Simulation summary

Within DFT-PBEsol, CaSrCrSnO6 (space group F-43m) is found to have a ΔH_f of -2.33 eV atom⁻¹. Within DFT (r2SCAN), Pt3S3TeSe2 (space group Cm) (under biaxial strain of +1.6% in the (001) plane, other dimensions fixed) is found to have a density of states within about 0.2 eV of the Fermi energy of 0.119 states/eV per atom. Experimentally, FePt3 (Cu3Au type, Pm-3m) has an ordered moment of 3.3 μB (for Fe, atomically ordered, neutron diffraction). Within DFT-PBEsol, FePt3 (space group R-3m) is found to have a C12 of 188.6 GPa, a C13 of 167.8 GPa, a C33 of 399.8 GPa, a C44 of 59.14 GPa, a largest local magnetic moment (spin contribution) of 2.945 μ_B and a Poisson's ratio (Hill) of 0.344. Within DFT-PBEsol, LaSeH (space group P-6m2) is found to have a hole eff. mass (directional harmonic avg.) of 0.371 m₀, a G_Hill of 52.26 GPa, a VRH Young's modulus of 128.4 GPa, a C11 of 151.4 GPa and a C12 of 51.41 GPa. Li2Cu2CrTe4 (space group C2/m) was studied in DFT (r2SCAN), where its ΔH_f equals -0.50 eV atom⁻¹. Within GW (G0W0@r2SCAN), InGaB2N4 (space group P3m1) is found to have a computed lowest direct bandgap of 1.915 eV and an optical transition energy (median) of 9.378 eV. PtSCl2 (space group P-1) (+2.4% equibiaxial strain in (100)) was studied in vdW-DF-C09, where its mean atomic volume equals 21.5 Å³/atom. V2Co (space group I4/mcm) was studied in DFT-PBEsol, where its density of states within about 0.2 eV of the Fermi energy equals 1.101 states/eV per atom. Nb2VNi (space group Ama2) was studied in DFT (r2SCAN), where its mean atomic volume equals 15.0 Å³/atom. Within optB88-vdW, La4N2O3 (space group C2/m) (+2.4% equibiaxial strain in (001)) is found to have a computed band gap of 1.75 eV. Within r2SCAN+D3(BJ), Pr2GeBr2 (space group P-3m1) is found to have a ΔH_f of -1.85 eV atom⁻¹. CoPd (space group Pmma) (at 20 GPa) was studied in PET-OMat-S (machine-learned potential), where its G_Hill equals 113.4 GPa, its VRH Young's modulus equals 308.5 GPa, its Poisson's ratio (Hill) equals 0.360, its longitudinal sound speed in the polycrystalline material equals 6.714 km/s, its transverse elastic wave velocity in the polycrystal equals 3.136 km/s and its elastic Debye temperature θ_D equals 460.4 K. BaFe3O4 (space group Cmmm) was studied in EV93, where its computed band gap equals 0.00 eV. Within PET-OMAD-S (machine-learned potential), chalcopyrite zinc tin diarsenide (uniaxial strain ∥ [110]: +0.8%) is found to have an energy relative to the unstrained structure of 0.346 meV atom⁻¹ and a σ_uniaxial (tensile > 0) of 0.581 GPa. Within DFT (r2SCAN), ordered GeS0.25Te0.75 (space group R3m) (+0.5% equibiaxial strain in (0001)) is found to have a mean atomic volume of 26.6 Å³/atom. IrPt2PdSi4 (space group Pm) was studied in PET-OMAD-S (machine-learned potential), where its mean atomic volume equals 14.6 Å³/atom.